When rhombohedral NbSn2S3Se3 (space group R3, No. 146) (under 6 GPa) is calculated with r2SCAN+rVV10, the calculated band gap is 0.00 eV. When rhombohedral AuGaSe2 (space group R-3m, No. 166) is calculated with B1WC, the calculated band gap is 0.86 eV. When orthorhombic Cs2PtSb2 (space group Cmcm, No. 63) is calculated with LC-ωPBE, the calculated band gap is 5.32 eV. When monoclinic TaHfW4 (space group C2/m, No. 12) is calculated with r2SCAN, the calculated band gap is 0.00 eV. We ran HISS on rhombohedral Mn7Co (space group R-3m, No. 166) and found that its calculated band gap is 0.00 eV. When monoclinic ordered CrZr0.5Ti0.5N2 (space group C2/m, No. 12) (parallel spins) is calculated with PBEsol, the calculated band gap is 0.00 eV. When C6FI2N3O6 (space group C2) (at 1 GPa) is calculated with rVV10, the calculated band gap is 1.52 eV. When V5Mo (space group P-3m1) is calculated with HSE06 (remark: doubtful: it relaxed to a cell whose proportions differ from the given one's by over 8%), the calculated band gap is 0.00 eV.